Formula  Symmetry  Method  Remark  Result  lab value
MgCr(CO3)2  P-1  HSE06+D3  -  ΔHf -1.94 eV per atom  -
Lu4Cu4O9  P21/m  r2SCAN+U  -  largest local moment 0.62 Bohr magnetons; saturation magnetization 0.00 T; E(lowest non-FM order) − E(FM) -35 meV per magnetic atom  -
Ti2AuGa  Pmmn  r2SCAN  -  atomic volume 16.4 Å^3/atom  -
Nb2CN  R-3m  r2SCAN  -  compression modulus 315 GPa  -
In2MoO3  P3  r2SCAN  -  atomic volume 15.6 Å^3/atom  -
MnRhO2(SeO3)  P-1  r2SCAN+U+rVV10  -  atomic volume 12.4 Å^3/atom  -
Bi4As2Te3  P-3m1  r2SCAN+D4  -  atomic volume 31.8 Å^3/atom  -
Ni3BiN  I-4m2  r2SCAN+rVV10  the magnetic order is undecided  total magnetic moment per atom 0.09 μB/atom  -
Er2LuC2  P21/m  r2SCAN  -  theoretical density 9.26 g/cm3; energy relative to competing phases 11 meV/atom; D(EF) 0.06 per eV per atom  -
HoMnPS  Pnma  r2SCAN+rVV10  -  ΔHf -1.52 eV per atom  -
MnCo4Ir2B5  P-3m1  r2SCAN  -  compression modulus 247 GPa  -
CoCuGa3  P3m1  the RPA on formation and cohesion (on r2SCAN's orbitals)  from ferromagnetic hcp Co  RPA formation energy -0.23 eV per atom  -
NbRuSe4  P2/m  r2SCAN+rVV10  -  atomic volume 21.1 Å^3/atom  -
PtSi2P4  Pca21  r2SCAN+rVV10  -  ΔHf -0.31 eV per atom  -
SrCo2NbN3  P4/nmm  r2SCAN  the magnetic order is undecided  total magnetic moment per atom 0.29 μB/atom  -
NbMnAuSnSi  C2/m  r2SCAN  -  atomic volume 17.7 Å^3/atom  -
FeO  I-4m2  r2SCAN  -  theoretical density 5.13 g/cm3; E_coh per atom 4.96 eV per atom  FeO (Fm-3m): cohesive energy 933 kJ/mol (internal energy at 298 K, from thermochemical data); FeO (cubic, Fm-3m): density 5700 kg/m³ (298 K)
(001) Ti3Mn2 surface  I4/mmm  r2SCAN+rVV10  -  workfunction 3.66 eV  -
MnRh3Sb4  Pmc21  r2SCAN+rVV10  -  atomic volume 19.7 Å^3/atom  -
Ga2SnO3  P21/m  r2SCAN+rVV10  -  atomic volume 14.6 Å^3/atom  -
Ir2SiO7  R-3m  r2SCAN+rVV10  -  ΔHf -1.21 eV per atom  -
(110) MnMoF5 surface  C2/c  r2SCAN+U  -  ionisation energy 6.80 eV  -
SrLa2MnO6  Pc  r2SCAN+U  -  ΔHf -3.08 eV per atom  -
Zn2GeN2  Pc  r2SCAN  -  theoretical density 6.24 g/cm3; energy relative to competing phases 52 meV/atom; E_coh per atom 3.50 eV per atom; D(EF) 0.04 per eV per atom  -
(102) CaMnBeP2 surface  P21/c  r2SCAN  -  ionisation energy 3.93 eV  -
CuZrO3  P21  r2SCAN  -  theoretical density 6.01 g/cm3; energy relative to competing phases 66 meV/atom; E_coh per atom 6.11 eV per atom  -
(100) Ba4Ni2O7 surface  C2/m  r2SCAN  -  workfunction 2.51 eV  -
Tl2InTaS5  I4/mmm  r2SCAN  -  total magnetic moment per atom 0.00 μB/atom  -
HfSn2  P4/mmm  r2SCAN  -  calculated band gap 0.00 eV  -
W11O4N16  Cm  HSE06  -  total magnetic moment per atom 0.00 μB/atom  -
Cd2Ga3P3Se2  P63/mmc  r2SCAN+rVV10  -  calculated band gap 0.00 eV  -
CoMoF5  I-4  r2SCAN+U  -  ΔHf -2.52 eV per atom  -